Computed values

Cu₄PdHf [F-43m]
functional: SOGGA11
density of states N(E) averaged over approximately EF ± 0.2 eV: 0.533 states/eV per atom

BeMg₃S₄ [R-3m]
functional: WC
electron band mass: 0.38 m0